Calculated properties

Calculations on an O atom (bonded to 1 In, 1 Ga and 2 Zn; 3.55 Å from the defect) at an O vacancy holding two H (charge +2; as one H on metal and a hydroxyl; the missing O was bonded to 1 In, 1 Ga and 1 Zn; nearest metals Ga at 1.8 Å, In at 2.4 Å, Zn at 2.5 Å, Zn at 3.0 Å and Ga at 3.6 Å) in InGaZnO4 in the amorphous phase with r²SCAN (remark: such values missed their lab check; a learned potential made the glass) yield a C_Q(¹⁷O) of 1.75 MHz and an EFG asymmetry parameter η of 0.52.